When Sn3N4 (γ, spinel, Fd-3m) is measured, the shear modulus is 64 GPa (nanoindentation). Calculations on Sn3N4 [I-43d] with GGA-PBE yield a Hill-averaged shear modulus G_H of 35.49 GPa, a Young's modulus (Voigt–Reuss–Hill average) of 91.02 GPa, a C11 of 90.07 GPa, a C12 of 59.56 GPa and a C44 of 61.75 GPa.
Calculations on CuPt-ordered InAs0.5Sb0.5 (under biaxial strain of +1.5% in the (10-10) plane) with CHGNet 0.3.0 (machine-learned potential) yield a V/N of 33 Å³/atom.
Calculations on KFe2F7 [Cmmm, no. 65] with r2SCAN meta-GGA yield a maximum atom-resolved spin moment of 4.250 Bohr magnetons.
With GGA-PBEsol, we obtain for InAl3P2As2 [Pmm2, no. 25] (under biaxial strain of -1.5% in the (010) plane) (remark: doubtful) a total (electronic + ionic) dielectric constant of 12.
With r2SCAN meta-GGA, we obtain for W3Nb3PtAg [Pmmm, no. 47] (lattice parameters set to W3Mo3PtAg values) a near-Fermi-level density of states (DOS, window half-width ≈ 0.2 eV) of 0.931 states/eV per atom.
Calculations on HfPtSe4 [P2/m] (+1% biaxial strain in the (100) plane, other dimensions held) with rVV10 (remark: doubtful: the gap is so narrow that the bands may be crossed or inverted) yield a computed lowest direct bandgap of 0.516 eV.
With GFN1-xTB (tight binding), we obtain for CuAu-type In0.5Ga0.5P a Hill-averaged shear modulus G_H of 32.27 GPa, a Young's modulus (Voigt–Reuss–Hill average) of 84.27 GPa, a C11 of 120.8 GPa, a C12 of 38.39 GPa, a C13 of 57.20 GPa and a C33 of 102.8 GPa.
Calculations on LaRu4P12 [Im-3] (-0.8% biaxial strain in the (111) plane) with GGA-PBEsol yield a V/N of 15 Å³/atom.
With revPBE, we obtain for RbBiRu2O6 [P4/mmm, no. 123] (remark: doubtful: it includes the strain energy of another functional's geometry) a formation energy per atom of -0.9 eV atom⁻¹.
Calculations on InGaAsBi [R3m] with PET-OMAD-S (machine-learned potential) yield a C44 of 17.65 GPa, a Poisson's ratio (Hill) of 0.305, a polycrystalline longitudinal sound velocity of 3.335 km s⁻¹, a transverse elastic wave velocity in the polycrystal of 1.768 km s⁻¹ and a Θ_D (elastic) of 189.6 K.
With PET-OMAD-S+D3(BJ) (machine-learned potential), we obtain for GeSiO4 [Cmmm] (+3% biaxial strain in the (001) plane) a total energy per atom referenced to zero strain of 19.84 meV atom⁻¹ and a mean in-plane normal stress in the tension-positive convention of 11.44 GPa.
With revPBE, we obtain for a 2D slab of PbAsSe a conduction band minimum below the vacuum level of 4.8 eV.
With DFT-LDA, we obtain for HfZrO4 [P21/c] a hole conductivity effective mass (directional harmonic mean) of 1.892 mₑ.
With optB86b-vdW, we obtain for TiWCu2 [Pmm2] a near-Fermi-level density of states (DOS, window half-width ≈ 0.2 eV) of 0.801 states/eV per atom and an average Fermi velocity of 3.794 10⁵ m/s.
Calculations on ordered W0.25Mo0.75Te2 [Pmm2, no. 25] (under biaxial strain of +1.6% in the (010) plane) with rev-vdW-DF2 (remark: doubtful) yield an average electron effective mass of 0.56 mₑ.
With GLLB-SC, we obtain for AlPO4 [I-4, no. 82] ([110] axis strained uniaxially by +2.4%) a hole conductivity effective mass (directional harmonic mean) of 4.189 mₑ.